First-principles data

compound	system	method	remark	result
the reaction Pt(cyclo[CH2CH2CHCHCH2CHCHCH])(CH3)2* → Pt(CH3)2* + cyclo[CH2CH2CHCHCH2CHCHCH]* on Pt(111)	-	RPBE//rev-vdW-DF2	this method puts whole depositions too far uphill; an adsorbate's ring lies on the surface, and has nearly left its metal	reaction energy (each species adsorbed separately) -0.49 eV
bond-breaking step that turns adsorbed HN(CH<sub>3</sub>)<sub>2</sub> into adsorbed CH<sub>3</sub>NHCH<sub>2</sub> plus hydrogen adatom on Co/Si-terminated CoSi<sub>2</sub>(110)	-	RPBE//rev-vdW-DF2	not checked against measurements	reaction energy (each species adsorbed separately) 0.19 eV
Al(C<sub>2</sub>H<sub>5</sub>)Cl<sub>2</sub>* → Al(C<sub>2</sub>H<sub>5</sub>)Cl* + Cl* on the Al-terminated D0₂₃ ZrAl<sub>3</sub>(110) surface	-	optB88-vdW//rev-vdW-DF2	this method puts whole depositions too far uphill	reaction energy (each species adsorbed separately) 0.04 eV
GaN(10-10) passivated with a single NH<sub>2</sub> on every outermost Ga and a single H on every outermost N	etch step *Ga + *NH2 + HCl(g) → *Ga-Cl + NH3(g) (HCl turning NH2 into NH3), A<sub>cell</sub> = 0.99 nm²	HSE06-D3(BJ)//r2SCAN+rVV10	not checked against measurements	reaction energy (from the separated reactants to the separated products) -1.05 eV; reaction energy (from the separated reactants to the separated products, at the best site found) -1.20 eV
the reaction CH2CNH* → CH2CN* + H* on Al/Ru-terminated RuAl(110)	-	RPBE//rev-vdW-DF2	not checked against measurements	reaction energy (each species adsorbed separately) 0.04 eV
the reaction Cu(P(CH3)3)(Cp)* + O* → Cu(cyclo[CCHCHCHCH])(P(CH3)3)* + OH* on Cu(111)	-	RPBE//rev-vdW-DF2	this method puts whole depositions too far uphill; an adsorbate's ring lies on the surface, and has nearly left its metal	reaction energy (each species adsorbed separately) -0.37 eV
otherwise clean Si(001)-2×1, strained by −1.5% in its plane	reaction SiH2Cl* → SiH2* + Cl* (decomposition of an adsorbed fragment; the group's Cl moves to a surface Si atom that is three or more bonds from its site, and its Si atom bonds to a surface Si atom that is two bonds from its site) at the two atoms of one dimer (Si-SiH2Cl and Si-Cl), 2.29 nm² cell	r2SCAN+rVV10	not checked against measurements; a state with two lone dangling bonds may have a lower, spin-polarized form; the reference surface relaxed to a lower form	reaction energy -0.57 eV
clean, dimer-reconstructed Si<sub>0.5</sub>Ge<sub>0.5</sub>(100) with buckled dimers in a p(2×2) cell	etch step (*Ge)2(*SiF)GeF → the surface without it + GeF2(g) (GeF2 leaving, with its neighbour's F; once the site has reacted with 1 F2), A<sub>cell</sub> = 1.22 nm²	rev-vdW-DF2//r2SCAN+rVV10	r2SCAN+rVV10 missed its lab check on desorption; for the first to leave a perfect terrace; one random arrangement of the alloy; other bonds change too	reaction energy (to the separated products) 3.87 eV; desorption energy of the gaseous product 0.89 eV
decomposition step of surface-bound cyclic CCH<sub>2</sub>CHCHCH to cyclic CCHCHCHCH plus adsorbed H on Hf/N-terminated HfN(100)	-	r2SCAN+rVV10//rev-vdW-DF2	not checked against measurements	reaction energy (each species adsorbed separately) -1.07 eV
hydroxylated α-cristobalite SiO<sub>2</sub>(101) with 4.9 single silanols per nm²	reaction O-Ti(C5H5)(NMe2)2* + O3 → O-Ti(NMe2)2(C5H5O3)* (oxidant's insertion; following O-H* + TiCp(NMe2)3 → O-Ti(C5H5)(NMe2)2* + HNMe2; the grafted Ti is bonded to one O of the surface), in-plane supercell area 1.63 nm²	rev-vdW-DF2//r2SCAN+rVV10	not checked against measurements	reaction energy (from the separated reactants to the product) -0.81 eV; reaction energy (from the separated reactants to the product, at the best site found) -0.93 eV
surface reaction MoP(PF<sub>3</sub>)<sub>4</sub>(ads) → MoP(PF<sub>3</sub>)<sub>3</sub>(ads) + PF<sub>3</sub>(ads) on Mo/N-terminated β-Mo<sub>2</sub>N(001)	-	r2SCAN+rVV10//rev-vdW-DF2	this method puts whole depositions too far uphill; a pose with a barely broken bond is lower	reaction energy (each species adsorbed separately) -1.20 eV
splitting of surface-bound CH<sub>3</sub>CH<sub>2</sub>I into surface-bound C<sub>2</sub>H<sub>5</sub> and I on the rhodium (111) surface already carrying 1.9 ethylcyclopentadienyl ligands per square nanometer	slab cell with a surface area of 1.57 nm²	RPBE//rev-vdW-DF2	not checked against measurements	reaction energy (each species adsorbed separately) -1.22 eV
WCl<sub>5</sub>* + Si* → WCl<sub>4</sub>* + SiCl* step on Si-terminated tetragonal WSi<sub>2</sub>(112) bearing a Si precoverage of 14.5 atoms per nm²	slab cell with a surface area of 1.24 nm²	RPBE//rev-vdW-DF2	this method puts whole depositions too far uphill; the surface itself rearranges; an adsorbed state may be short-lived; the layer rearranges into a lower form than its reference; the search may have missed a lower arrangement of the layer	reaction energy (each species adsorbed separately) -0.99 eV
LaAlO<sub>3</sub> in the amorphous state	reaction Al-O + H2S → Al-SH + H-O of one molecule with one Al-O bond, at one 1.8 Å bond picked for a low transition state and for a low product, with the attacked Al bonded to 4 O, and the leaving O to 1 Al and 2 La at angles of 105° and 107° to the bond	PBE0-D3(BJ) on r2SCAN+rVV10 geometries	the same calculation in r2SCAN+rVV10 missed its lab check on reaction energies; a learned potential made the glass; other bonds change too; the search is unsure in glasses with a metal; the molecule falls apart with no barrier; the attacked bond doesn't fully break; includes a lasting rearrangement of the glass	reaction energy (from the free gas and the empty glass, negative if favourable) -0.26 eV
Ru(10-10) with a terrace F coverage of 4.4 nm⁻²	etch step *RuF4 + *F → RuF5(g) (the Ru is an adatom, and takes F from the terrace), 0.92 nm² slab cell	RPBE//r2SCAN+rVV10	not checked against measurements; a structure isn't fully relaxed; its electronic state is in doubt; other bonds change too; r2SCAN+rVV10's magnetism here may be an artefact; the open-shell product is less sure	reaction energy (to the separated products) 3.56 eV; desorption energy of the gaseous product 3.37 eV; desorption energy of the gaseous product (from its lowest adsorbed form found) 3.32 eV
Me-amd loss from adsorbed Al(Me-amd)(C<sub>2</sub>H<sub>5</sub>) on Al-terminated Ni<sub>2</sub>Al<sub>3</sub>(10-11), giving adsorbed Al(C<sub>2</sub>H<sub>5</sub>) and adsorbed Me-amd	Me-amd: N,N'-dimethylacetamidinate	r2SCAN+rVV10//rev-vdW-DF2	this method puts whole depositions too far uphill	reaction energy (each species adsorbed separately) -0.07 eV
reaction Al(C2H5)2(acac)* → Al(C2H5)(acac)* + C2H5* on Al-terminated NiAl(100)	acac: acetylacetonate	optB88-vdW//rev-vdW-DF2	this method puts whole depositions too far uphill	reaction energy (each species adsorbed separately) -0.81 eV
Hf<sub>2</sub>Si<sub>2</sub>O<sub>5</sub>N<sub>2</sub> in the amorphous state	reaction Si-O + H2 → Si-H + H-O of one molecule with one Si-O bond, for one representative 1.63 Å Si–O bond, attacked Si coordinated by 1 O and 3 N, leaving O by 2 Si, Si–O–Si angle 132°	r2SCAN on r2SCAN+rVV10 geometries	the same calculation in r2SCAN+rVV10 missed its lab check on reaction energies; a learned potential made the glass; the search is unsure in glasses with a metal; the attacked bond doesn't fully break	reaction energy (from the free gas and the empty glass, negative if favourable) 1.88 eV
formation of SiHCl<sub>2</sub>* and Cl* from SiHCl<sub>3</sub>* on the Ni/Si-terminated NiSi(111) slab with CH<sub>2</sub>CHCH<sub>2</sub> preadsorbed at a surface density of 1.7 nm⁻²	slab cell with a surface area of 1.16 nm²	RPBE//rev-vdW-DF2	not checked against measurements	reaction energy (each species adsorbed separately) -1.27 eV
the reaction SiH2Br2* → SiHBr2* + H* on Si-terminated ZrSi2(021) (axes c < a < b)	-	rev-vdW-DF2	not checked against measurements	reaction energy (each species adsorbed separately) -1.25 eV
fluorinated α-Al2O3(0001), with 15.3 F per nm²	ligand transfer F* + SiCl(CH3)3 → Cl* + SiF(CH3)3, which hands Cl to a top Al atom (originally bonded to 3 O and 3 F), 1.37 nm² cell	rev-vdW-DF2//r2SCAN+rVV10	not checked against measurements; a surface atom is also pulled from its site; the product has a lower form	reaction energy (from the separated reactants to the separated products) 2.14 eV; desorption energy of the gaseous product 0.86 eV
reaction Mo(acac)* + O* → Mo* + CH<sub>3</sub>C(O)<sub>2</sub>CHC(CH<sub>3</sub>)O* on Mo(111)	acac: acetylacetonate	RPBE//rev-vdW-DF2	this method puts whole depositions too far uphill	reaction energy (each species adsorbed separately) 0.49 eV
amorphous GeO2	reaction Ge-O + HCl → Ge-Cl + H-O of one molecule with one Ge-O bond, at one 1.75 Å bond picked for a low transition state, with the attacked Ge bonded to 4 O, and the leaving O to 2 Ge at an angle of 128° to the bond	rev-vdW-DF2 on r2SCAN+rVV10 geometries	the same calculation in r2SCAN+rVV10 missed its lab check on reaction energies; a learned potential made the glass	reaction energy (from the free gas and the empty glass, negative if favourable) -0.36 eV
CH<sub>2</sub>CHCHCCH<sub>2</sub>* → CH<sub>2</sub>CCHCCH<sub>2</sub>* + H* on Al/Cu-terminated η2-CuAl(001) (axes b < c < a)	-	rev-vdW-DF2	not checked against measurements	reaction energy (each species adsorbed separately) 0.68 eV
(110) facet of MgF<sub>2</sub>	ligand transfer F* + SiCl(CH3)3 → Cl* + SiF(CH3)3, which hands Cl to a top Mg atom (originally bonded to 5 F), 1.58 nm² slab cell	rev-vdW-DF2//r2SCAN+rVV10	not checked against measurements; the ligand ends on another atom	reaction energy (from the separated reactants to the separated products) 0.06 eV; desorption energy of the gaseous product 0.51 eV
H-containing amorphous SiBCN (8 at.% H, simulated as Si<sub>28</sub>B<sub>24</sub>N<sub>54</sub>C<sub>8</sub>H<sub>10</sub>)	reaction Si-N + HBr → Si-Br + H-N of one molecule with one Si-N bond, lowest value found among bonds of this type	r2SCAN+rVV10	this method missed its lab check on reaction energies; the glass is a bond-switching model; this glass's gap and easiest reactions may be those of defects	reaction energy (from the free gas and the empty glass, negative if favourable) -1.32 eV
the reaction SiH3Cl* → SiH2Cl* + H* on Si-terminated NiSi2(111) precovered with 1.7 PF3 per nm²	1.15 nm² cell	r2SCAN+rVV10//rev-vdW-DF2	not checked against measurements; an adsorbed state may be short-lived	reaction energy (each species adsorbed separately) -1.08 eV
(111) surface of diamond covered with hydrogen except at the reaction site	reaction SiH2(g) → SiH2* (addition to dangling bonds; the Si atom bridges the two sites) at two neighbouring top atoms (bare C and bare C), in-plane supercell area 0.88 nm²	RPBE//r2SCAN+rVV10	not checked against measurements; a structure isn't fully relaxed; its electronic state is in doubt	reaction energy (from the separated reactants to the product) -3.46 eV
Ge(110) with H termination away from the reaction site	reaction F* + H* → HF(g) (recombinative desorption) at two bonded surface atoms (Ge-F and Ge-H), in-plane supercell area 1.36 nm²	HSE06-D3(BJ)//r2SCAN+rVV10 with a CCSD(T) cluster correction	not checked against measurements	reaction energy (to the separated products) 1.71 eV; reaction energy (to the adsorbed products, before desorption) 1.43 eV; desorption energy of the gaseous product 0.29 eV
N<sub>2</sub>O* → N<sub>2</sub>* + O* step on iridium(111) carrying 2.5 preadsorbed N,N'-dimethylacetamidinate (Me-amd) ligands per nm²	1.61 nm² cell, Me-amd: N,N'-dimethylacetamidinate	r2SCAN+rVV10//rev-vdW-DF2	not checked against measurements	reaction energy (each species adsorbed separately) -1.99 eV
the reaction Ti(CH2)* → Ti* + CH2* on Si/Ti-terminated Ti5Si3(0001)	-	r2SCAN+rVV10//rev-vdW-DF2	this method puts whole depositions too far uphill; run without spin, with rev-vdW-DF2's change with spin added; the program warned about an electronic state	reaction energy (each species adsorbed separately) -0.24 eV
the reaction AlH3I* → AlH3* + I* on Al/Cu-terminated θ-CuAl2(101)	-	r2SCAN+rVV10//rev-vdW-DF2	this method puts whole depositions too far uphill	reaction energy (each species adsorbed separately) -0.31 eV